First-principles data

compound & symmetry & system & theory & remark & result \\
\hline
hydrogen interstitial defect in a-In-Zn-O, In/Zn = 1/3 & - & 153-atom sample no. 5 & r2SCAN + transition-state theory & a learned potential made the glass; the activation energy is too high, to judge by measurements & log10 of the defect's diffusivity in cm²/s (charge +1, at 100 °C) -19.4; log10 of the defect's diffusivity in cm²/s (charge +1, at 200 °C) -15.7; log10 of the defect's diffusivity in cm²/s (charge +1, at 300 °C) -13.3; log10 of the defect's diffusivity in cm²/s (charge +1, at 400 °C) -11.6 \\
free-standing (-111) slab of monoclinic (P21/c) HfO₂ with 5 cation layers & - & with 4 HF taken up on each face per 44 Å² cell & r2SCAN+rVV10 & not checked against measurements & surface stress along the cell's 6.69 Å edge (positive if tensile) -0.36 N/m; surface stress perpendicular to the cell's 6.69 Å edge (positive if tensile) -0.64 N/m; magnitude of the shear surface stress along the cell's 6.69 Å edge 0.13 N/m \\
gaseous Mg(O2CH)2 & - & name: bis(formato)magnesium & ωB97M-V//ωB97X-D3(BJ) & - & change in the cation's energy on relaxing from the neutral's geometry (the cation is rearranged) -1.10 eV \\
Ni2Si & Pnma & P on Ni's site, the 4c Ni site whose nearest neighbor is Si at 2.32 Å & RPBE + defect scattering theory & not checked against measurements & residual resistivity in the dilute limit (averaged over directions) 28.5 μΩ cm per at.% \\
reaction SeF₄⁺(g) → SeF₃⁺(g) + F(g) & - & - & ωB97M-V//ωB97X-D3(BJ) & not checked against measurements & dissociation energy at 0 K 0.24 eV \\
α-cristobalite SiO2(101) with 4.9 OCH3 per nm² & - & surface O atom (bonded to C and Si; 1.3 Å below the surface's top heavy atom; one of 4 alike) & PBEsol ΔSCF on r2SCAN+rVV10 geometries & its lab check passed, but had no case like this & core-level O 1s binding energy (from the vacuum level, calibrated to one measured line) 537.18 eV; core-level O 1s binding-energy shift (relative to the substrate's own line) 0.31 eV \\
the product complex of the gas-phase reaction Hf(CH3O)(MeCp)2(CH3) + Si(NH2)4 → Hf(NHSi(NH2)3)(CH3O)(MeCp)(CH3) + MeCpH & - & singlet; second reactant: a molecular model of an amino group; surface modeled: silicon nitride; MeCpH: 1-methylcyclopentadiene & ωB97X-D3(BJ) & - & entropy at 298 K and 1 bar relative to the separated reactants -156.6 J/(mol K); Hf-N distance (additional bond between the two reactants) 2.40 Å; Hf-N Mayer bond order (additional bond between the two reactants) 0.40; total Hirshfeld charge on the first reactant's atoms 0.03 e \\
Ge-doped antipolar orthorhombic ZrO₂ (Pbca, 6.25% cation substitution, dopants filling neighboring cation planes one after another, planes normal to the polar-phase b axis) & - & stress-free, Zr30Ge2O64 cell & PBEsol & not checked against measurements & shortest edge of the pseudocubic cell 5.016 Å; middle edge of the pseudocubic cell 5.054 Å; longest edge of the pseudocubic cell 5.223 Å \\
orthorhombic (oIII, Pca2_1) HfO₂ with 3.12% of its oxygen sites left vacant without charge compensation & - & (111) film at +2% biaxial strain, Hf32O62 cell, single domain, axis 1 the long one and 3 along the polarization as counted from fluorite & LDA & not checked against measurements & piezoelectric constant d33,f of a clamped film (along its normal) -0.54 pm/V \\
gas-phase ion-pair formation e⁻ + Hf(OMe)4(CO) → Hf(OMe)3(CO)⁺ + OCH3⁻ + e⁻ & - & - & B2GP-PLYP-D3(BJ)//ωB97X-D3(BJ) & not checked against measurements & thermochemical threshold energy at 0 K 8.48 eV \\
bare NiSi(010), in the setting Pnma, whose b is the shortest axis & - & surface Ni atom (bonded to 4 Si, and to O of the adsorbate; 0.1 Å above the adsorbate-free surface's top heavy atom) beside intact adsorbed HCOOH, coverage 0.89 per nm² & PBEsol ΔSCF on r2SCAN+rVV10 geometries & its lab check passed, but had no case like this; the thin slab distorts; the surface is metastable, as it has a lower form; its calibration, in a metal, may not carry over & core-level Ni 2p3/2 binding energy (from the Fermi level, calibrated to one measured line) 852.72 eV \\
MoH2(cyclo[CCHCHCHCH])Cp adsorbed on Si-terminated Mo3Si(110) & - & - & RPBE//rev-vdW-DF2 & the same calculation in rev-vdW-DF2 missed its lab check & formation energy (against Mo(s), CH4(g) and H2(g)) 12.32 eV \\
gas-phase dissociative ionization e⁻ + Si(allyl)Me3 → SiMe3⁺ + allyl + 2 e⁻ & - & - & B2GP-PLYP-D3(BJ)//ωB97X-D3(BJ) & not checked against measurements & thermochemical threshold energy at 0 K 9.40 eV \\
adsorbed SiHF₃ on the Si termination of C49-TiSi₂(021) (indexed with a < c < b) & - & - & optB88-vdW//rev-vdW-DF2 & the same calculation in rev-vdW-DF2 missed its lab check on binding energies & harmonic free energy of adsorption at 10 Pa (200 °C) 0.83 eV; harmonic free energy of adsorption at 10 Pa (300 °C) 1.04 eV; harmonic free energy of adsorption at 10 Pa (400 °C) 1.25 eV \\
polar orthorhombic ZrO₂ & - & B at an interstitial site & r2SCAN with HSE06 band edges & a lower state may be missing; such peaks were too low in GaN & emission peak if radiative (hole capture at charge -1) 3.01 eV \\
the reaction SiH3Cl* → SiH2Cl* + H* on Si-terminated tetragonal MoSi2(112) & - & - & RPBE//rev-vdW-DF2 & - & energy of the transition state relative to the gas-phase reactant 0.48 eV \\